{"compound": "aqueous conversion of [Y(C2H5O7P2)(OH)(H2O)6]⁻ (dodecahedral, singlet, ligand bound by 1 phosphoryl O, protonated at alcohol O and phosphoryl O) to [Y(C2H5O7P2)(OH)(H2O)4]⁻ (dodecahedral, singlet, ligand bound by 3 phosphoryl O, protonated at alcohol O and phosphoryl O)", "system": "balanced by liquid water; ligand, in any protonation state: 1-hydroxyethane-1,1-diphosphonate", "method": "PBE0-D3(BJ)/SMD//B3LYP-D4 with no outer waters", "remark": "not checked against measurements", "Gibbs energy change under standard-state conditions at 25 °C [kJ mol⁻¹]": -14.5}
{"compound": "amorphous InGaZnO4 of low density (5.53 g/cm³)", "system": "O atom (bonded to 1 In, 1 Ga and 1 Zn; 2.66 Å from the defect) at an O vacancy (charge +2; the missing O was bonded to 2 Ga and 1 Zn; nearest metals Ga at 1.8 Å, Zn at 2.0 Å, Ga at 2.1 Å, Ga at 3.3 Å and Ga at 3.7 Å)", "method": "LAK on r2SCAN geometries", "remark": "such values missed their lab check; a learned potential made the glass", "oxygen-17 quadrupolar coupling C_Q [MHz]": -4.69}
{"compound": "gas-phase ligand exchange SiHCl3 + Al(N(CH3)2)3 → SiHCl2N(CH3)2 + Al(N(CH3)2)2Cl", "method": "PBE0-D3(BJ)//ωB97X-D3(BJ)", "remark": "not checked against measurements", "Δ‡H at 298 K (singlet PES, referenced to separated reactants) [kJ mol⁻¹]": -18.3}
{"compound": "H⁻ + PH(CF3)⁺ (rearranged) ion-pair channel of gas-phase PH2(CF3) under electron impact", "method": "ωB97M-V//ωB97X-D3(BJ)", "remark": "not checked against measurements", "thermochemical threshold Eth(0 K) [eV]": 11.00}
{"compound": "isolated system of one neutral phosphorus atom and one neutral bismuth atom", "system": "lowest electronic state found, unrestricted calculation", "method": "scalar-relativistic r2SCAN", "expectation value of S² at a separation of 0.3 Å": 2.00, "expectation value of S² at a separation of 0.35 Å": 2.00, "expectation value of S² at a separation of 0.4 Å": 2.01, "expectation value of S² at a separation of 0.45 Å": 6.01, "expectation value of S² at a separation of 0.5 Å": 2.26, "expectation value of S² at a separation of 0.6 Å": 2.01}
{"compound": "monoclinic GaAl7N8 (gallium aluminum nitride)", "space_group": "Cm, monoclinic", "system": "Ta at the Al position (Ta_Al), chemically ordered alloy, 4b site, 4 N neighbors, mean bond length 1.89 Å", "method": "HSE06", "E_ZPL (hole capture, initial charge +1) [eV]": 3.29, "E_rel (h⁺ capture at q = +1) [eV]": 0.80, "mean phonon energy Eph for capture of a hole by the +1 charge state [meV]": 85, "lower-bound estimate of the Huang–Rhys parameter S for hole trapping in charge state +1": 9.3, "classical hole capture barrier (q = +1) [eV]": 1.94, "luminescence peak if a centre of charge +1 captures a hole radiatively [eV]": 2.49}
{"compound": "freestanding Hf0.5Zr0.5O2 membrane with (101) faces and 3 cation layers, derived from the polar oIII polymorph (Pca2_1)", "system": "polar axis along c, alternating Hf and Zr planes, clean surfaces labeled by the as-cut polarization", "method": "HSE06 on r2SCAN+rVV10 geometries", "remark": "not checked against measurements; the film left that phase as it relaxed, and what it became depends on the search", "surface excess energy per unit area relative to the parent crystal, averaged over both sides [J/m^2]": 1.503, "relative energy with the bulk monoclinic (P21/c) phase set to zero [meV per cation]": 1217.0, "E_vac(P+ face) − E_vac(P− face) [eV]": 0.08}
{"compound": "a-InGaZnO (In:Ga:Zn = 2:2:1)", "system": "Zn atom (bonded to 5 O at 1.96 to 2.23 Å), quenched, defect-free, sample ID 2", "method": "LAK on r2SCAN geometries", "remark": "such values missed their lab check; a learned potential made the glass", "QCC C_Q for Zn-67 [MHz]": 11.1}
{"compound": "gas-phase reaction [BH2(NH2)]2 → 2 BH2(NH2)", "method": "a collision-limit estimate on CCSD(T)//PBE0-D3(BJ)", "remark": "not checked against measurements; at the collision or kT/h limit", "maximum possible log10 k∞ at 300 °C, k∞ in s⁻¹": 13.1, "maximum possible log10 k∞ at 400 °C, k∞ in s⁻¹": 13.1}
{"compound": "wurtzite-type AlN with lutetium substituted on 33.3% of the cation sites", "system": "(0001) film, -2% epitaxial strain, one Al32Lu16N48 SQS supercell", "method": "r2SCAN+rVV10", "remark": "this method missed its lab check", "basal-plane high-frequency permittivity ε∞,11, 3 ∥ c": 5.03, "out-of-plane optical dielectric constant (parallel to c)": 5.17}
{"compound": "gas-phase reaction e + RuO2F → RuOF + O⁺ + 2e", "method": "ωB97M-V//ωB97X-D3(BJ)", "remark": "not checked against measurements; a ground state's spin is unsure", "thermochemical threshold Eth(0 K) [eV]": 18.08}
{"compound": "Pt6 cluster on Ir(111)", "system": "lowest-energy isomer identified, without surface reaction", "method": "PBEsol", "remark": "the same calculation in r2SCAN+rVV10 missed its lab check; a larger cell may hold a lower, longer shape; the program warned about an electronic state", "cluster binding energy per atom with respect to atoms in vacuum (> 0 if bound) [eV]": 5.99}
{"compound": "a-InGaZnO (In:Ga:Zn = 1:3:2)", "system": "O atom (bonded to 1 In, 2 Ga and 1 Zn; to 2 In and 2 Ga without the defect; 3.39 Å from the defect) at an O vacancy (charge +2; the missing O was bonded to 1 In, 1 Ga and 1 Zn; nearest metals Zn at 2.4 Å, In at 2.5 Å, Ga at 2.8 Å, Zn at 3.1 Å and Zn at 3.3 Å)", "method": "LAK on r2SCAN geometries", "remark": "such values missed their lab check; a learned potential made the glass", "oxygen-17 quadrupolar coupling C_Q [MHz]": 2.75}
{"compound": "solid Ba(C5Me5)2(thf)2", "system": "molecular crystal, sp. gr. C2/c, Z(primitive) = 4", "method": "r2SCAN+rVV10//rev-vdW-DF2", "remark": "the same calculation in rev-vdW-DF2 missed its lab check on differences between like compounds", "ΔE_sub (static, no vibrations) [kJ mol⁻¹]": 197.0, "heat of sublimation at 298 K (approximated as static energy − 2RT) [kJ mol⁻¹]": 192.0}
{"compound": "gaseous TaF(OH)", "system": "name: fluoro(hydroxo)tantalum", "method": "binary-encounter-Bethe (BEB) theory on Hartree-Fock orbitals with an ωB97M-V threshold", "remark": "not checked against measurements; Hartree-Fock's electronic state may differ from DFT's; a ground state's spin is unsure", "maximum total electron ionization cross section σ_max [Å²]": 7.81, "energy of the electron-impact ionisation cross-section maximum [eV]": 80}
{"compound": "gas-phase reaction Si3H8 + H2O → SiH(SiH3)2(OH) + H2", "method": "transition-state theory on CCSD(T)//PBE0-D3(BJ)", "remark": "not checked against measurements; the barrier from the reactants' complex may be much higher", "log10 of the pseudo-first-order rate constant in s⁻¹ at 100 Pa of co-reactant and 200 °C": -15.0, "log10 of the pseudo-first-order rate constant in s⁻¹ at 100 Pa of co-reactant and 300 °C": -11.9, "log10 of the pseudo-first-order rate constant in s⁻¹ at 100 Pa of co-reactant and 400 °C": -9.7}
{"compound": "initially adsorbate-free anatase TiO2(101) with 0.9 × 10¹⁴ O atoms/cm² replaced, 2 F for each O", "system": "reaction O(surface) + F2(g) → 2 F(surface) + 1/2 O2(g), cell area 1.16 nm²", "method": "r2SCAN+rVV10", "remark": "not checked against measurements", "coverage-averaged reaction energy, 0 → this coverage [eV]": -4.69}
{"compound": "alpha-quartz SiO2", "system": "O vacancy defect complexed with Ge at the Si position (Vac_O–Ge_Si), charge -1, spin 1/2, about C1 symmetry, nucleus: O with 1 Si at 1.57 Å and 1 Ge at 1.87 Å, 1.87 Å from the atom with the most spin", "method": "r2SCAN on HSE06 geometries", "remark": "a lower, rearranged state exists", "oxygen-17 quadrupole coupling constant (QCC) [MHz]": -4.84, "site spin magnetisation (Voronoi-cell integration) [electrons]": 0.099}
{"compound": "Cl atom loss from the rearranged gas-phase TaClBr4⁺ ion to give TaBr4⁺", "method": "ωB97M-V//ωB97X-D3(BJ)", "remark": "not checked against measurements", "fragmentation energy at 0 K [eV]": 1.11}
{"compound": "one Kr atom on free-standing monolayer h-BN with a six-atom hole (one ring) whose 6 rim atoms each carry one H", "method": "RPBE-D3(0) on r2SCAN+rVV10 geometries", "remark": "r2SCAN+rVV10 missed its lab check on the few such cases measured; partly strain, at r2SCAN+rVV10's lattice constant", "energy of the penetration transition state with respect to the free gas [eV]": 1.87, "permeation barrier from the physisorbed state [eV]": 1.99}
{"compound": "N_O in amorphous In-Zn oxide (In:Zn = 1:5)", "system": "O site with original O–Zn bond lengths of 1.95, 1.96, 1.96 and 2.01 Å, EF at the CBM, referenced to ½N2 and ½O2", "method": "DD-PBE0", "remark": "a learned potential made the glass; not checked against measurements, and a related check on crystals missed; one site in one model", "E_form, charge state +1 [eV]": 5.58, "E_form, charge state -1 [eV]": 3.72}
{"compound": "gaseous Zn(nBu)", "system": "name: butylzinc", "method": "ωB97M-V//ωB97X-D3(BJ)", "Zn 4s character of the excess-electron orbital in the relaxed anion [%]": 46, "C 2p character of the excess-electron orbital in the relaxed anion [%]": 28, "C 2s character of the excess-electron orbital in the relaxed anion [%]": 6, "share of the attached electron's orbital in the relaxed anion not accounted for by the isolated atoms' occupied shells [%]": 17, "excess-electron orbital RMS radius (optimised anion) [Å]": 2.4}
{"compound": "La-doped polar orthorhombic HfO2 (Pca2₁) with La on 6.25% of cation sites and charge-compensating vacancies on 1.56% of O sites", "system": "0 GPa, Hf30La2O63 quasirandom supercell, single configuration, single domain, 1-axis on the long axis, 3-axis on the polarization vector as defined from cubic fluorite", "method": "r2SCAN+rVV10", "remark": "not checked against measurements", "C44 [GPa]": 92, "C55 [GPa]": 85, "C66 [GPa]": 120}
{"compound": "Mo self-diffusion along the Σ3 (112)[1-10] symmetric tilt grain boundary in bcc Mo", "method": "PBEsol", "remark": "the same calculation in r2SCAN missed its lab check", "Q = E_f + Em along [1-10] (E_f = 0 if no defect must form) [eV]": 3.95, "Q = E_f + Em along [11-1] (E_f = 0 if no defect must form) [eV]": 3.74}
{"compound": "wurtzite GaN", "space_group": "P6_3mc, hexagonal", "system": "N vacancy defect complexed with P at the N position (Vac_N–P_N), charge 0, spin 1/2, about Cs symmetry, nucleus: P with 4 Ga at 2.21 to 2.26 Å, part of the defect, 3.57 Å from the atom with the most spin", "method": "HSE06", "remark": "the isotropic part lacks core polarization", "smallest-magnitude principal value of the ³¹P hyperfine tensor [MHz]": -19.3, "median-magnitude eigenvalue of A(³¹P) [MHz]": -19.8, "³¹P principal hyperfine coupling constant (largest in magnitude) [MHz]": -24.2}
{"compound": "cubic intermetallic ScPd2Ga", "space_group": "Fm-3m, cubic", "system": "crystal structure from r2SCAN", "method": "HSE06 + Boltzmann transport with a constant mean free path", "remark": "the same calculation in r2SCAN missed its lab check; the lattice has imaginary phonons at 295 K in one or more functionals", "single-band carrier concentration at 295 K from the absolute value of the mean RH [×10²² cm⁻³]": 6.46, "μH/λ at 295 K (mean free path λ in nm) [cm²/Vs]": 1.03}
{"compound": "cubic ZnTe (zinc telluride)", "space_group": "F-43m, cubic", "system": "W at the Zn position (W_Zn)", "method": "G0W0@r2SCAN + r2SCAN+rVV10 relaxation energies", "remark": "spin-orbit coupling matters here, and is left out; less sure for a partly filled d or f shell; not converged with the cell's size; not checked against measurements", "(0/-) CTL above the VBM [eV]": 2.16}
{"compound": "gas-phase reaction AlMe3(AsH3) → AlMe3 + AsH3", "method": "ωB97M-V//PBE0-D3(BJ)", "remark": "this method missed its lab check", "bond dissociation enthalpy (BDE) at 298 K [kJ mol⁻¹]": 29.3, "ΔGr at 298 K and 1 bar [kJ mol⁻¹]": -12, "ΔGr at 500 K and 1 bar [kJ mol⁻¹]": -41, "ΔGr at 700 K and 1 bar [kJ mol⁻¹]": -69}
{"compound": "the gas-phase dissociative ionization e⁻ + Pd(OH) → Pd⁺ + OH + 2 e⁻", "method": "ωB97M-V//ωB97X-D3(BJ)", "remark": "not checked against measurements", "thermochemical threshold Eth(0 K) [eV]": 10.46}
{"compound": "amorphous SiOₓ with x = 1.5 (modelled as Si44O66)", "system": "reaction Si-Si + NH3 → Si-NH2 + H-Si of one molecule with one Si-Si bond, at one 2.33 Å bond picked as typical, with the attacked Si bonded to 3 O and 1 Si, and the leaving Si to 1 O and 3 Si at angles of 104°, 108° and 114° to the bond", "method": "r2SCAN+rVV10", "remark": "not checked against measurements; the glass is a bond-switching model; other bonds change too", "pre-reactive complex energy relative to the separated reactants (free molecule and empty glass) [eV]": -0.27}
{"compound": "isolated system of one neutral beryllium atom and one neutral chromium atom", "system": "lowest electronic state found, unrestricted calculation", "method": "scalar-relativistic LDA", "remark": "unlike r2SCAN's", "net unpaired electron count at an internuclear distance of 0.125 Å": 2, "net unpaired electron count at an internuclear distance of 0.15 Å": 2, "net unpaired electron count at an internuclear distance of 0.2 Å": 2, "net unpaired electron count at an internuclear distance of 0.25 Å": 2, "net unpaired electron count at an internuclear distance of 0.3 Å": 2, "net unpaired electron count at an internuclear distance of 0.4 Å": 2}
{"compound": "the aqueous equilibrium [Cu(NH2OH)(H2O)3]⁺ + NH2OH ⇌ [Cu(NH2OH)2(H2O)]⁺ + 2 H2O", "system": "ligand, in any protonation state: hydroxylamine", "method": "ωB97M-V/C-PCM//B3LYP-D4 with no outer waters", "remark": "the same calculation in ωB97M-V/SMD missed its lab check", "log10 of the complex formation constant at 25 °C": 3.4}